Formula	System	Method	Remark	Result
amorphous SiO2 with 4.1 OH per nm²	C atom (in C7H8OSi; bonded to H and 2 C; one of 5 alike) of the adsorbed product of the step O-H* + O-SiPh(OMe)2* → (O)2SiPh(OMe)* + MeOH (earlier: SiPh(OMe)3 binds at O-H and loses OMe as MeOH), coverage 0.69 per nm²	HSE06 ΔSCF on r2SCAN+rVV10 geometries	not checked against measurements; one small patch, and a learned potential made the glass; the surface is metastable, as it has a lower form; the product may have lower forms	core-level C 1s binding-energy shift (relative to C bonded to H and 2 C in gaseous SiPh(OMe)3, a mean over 2 such atoms) 0.22 eV
am-Al2O3 with a surface OH concentration of 7.2 per nm²	C atom (bonded to 2 H, N and C) of intact adsorbed EtNH2, θ = 0.90 nm⁻²	HSE06 ΔSCF on r2SCAN+rVV10 geometries	not checked against measurements; one small patch, and a learned potential made the glass; the surface is metastable, as it has a lower form	core-level C 1s binding-energy shift (relative to C bonded to 2 H, N and C in gaseous EtNH2) 0.23 eV